Simulation summary

formula & symmetry & system & functional & remark & result \\
\hline
Ga$_2$SeS & P3m1, No. 156 & sheet, 2 layers & DFT-HSE06 & - & electron affinity (EA) 3.47 eV \\
ZrSSe & P3m1, No. 156 & - & HSE06@PBE & - & calculated direct band gap 2.278 eV \\
Cd$_2$ZnS$_2$Se & Imm2, No. 44 & - & DFT-PBE & - & calculated largest energy gap near the Fermi level 1.181 eV; calculated energy of the lowest unoccupied state relative to the highest occupied state 1.181 eV \\
fluorite-type platinum dialuminide & - & neutral Pt vacancy defect, 48-atom cell & LAK & doubtful & DOS within ~0.4 eV of E$_F$ 0.358 states/eV per atom \\
orthorhombic palladium monosilicide (010) & - & 5.2 Å film & DFT (LDA) & - & E$_{surf}$ 1.77 J/m² \\
Hg2SSe & Cm & (010) surface, 10.6 Å film & DFT-PBE & doubtful: it includes the strain energy of another functional's geometry & E$_{surf}$ 0.16 J/m² \\
Ba$_3$C & P6$_3$/mcm, No. 193 & - & RPBE & doubtful: it includes the strain energy of another functional's geometry & E$_{form}$ 0.33 eV atom⁻¹ \\
GeSi$_{14}$C & P3m1, No. 156 & Ga dopant on a Ge site, 1 in 4 & GFN1-xTB (tight binding) & - & DOS within ~0.4 eV of E$_F$ 0.107 states/eV per atom \\
Zn2PbGeO4 & - & sheet & DFT (LDA) & doubtful & electron affinity (EA) 2.77 eV \\
B2CS & R3m & neutral H interstitial, 28-atom cell, from the pure elements & DFT-PBE & doubtful: it includes the strain energy of another functional's geometry & ΔE$_f$ 1.48 eV \\
Li$_2$VAlO$_4$ & Pmmn, No. 59 & - & CHGNet 0.3.0 (machine-learned potential) & - & average volume per atom 10.2 Å³ per atom \\
LaOI & P4/nmm & sheet, 2 layers & PBE+D3(BJ) & - & effective mass of electrons 0.59 m_e \\
Nb2AsP & Imm2 & (100) surface, 5.0 Å film & optB88-vdW & - & DOS within ~0.2 eV of E$_F$ 0.777 states/eV per atom \\
Hf$_2$ZrC$_3$ (001) & Immm, No. 71 & 14.6 Å film & DFT-PBE & - & WF 3.58 eV \\
Bi$_2$Sb$_2$Se$_3$Te$_3$ & Cm, No. 8 & - & PBE+D3(BJ) & - & E$_{form}$ -0.23 eV atom⁻¹ \\
AuGaAl & R$\bar{3}$m, No. 166 & neutral interstitial Al, 24-atom cell, from the pure elements & DFT-PBEsol & doubtful & ΔE$_f$ 1.33 eV \\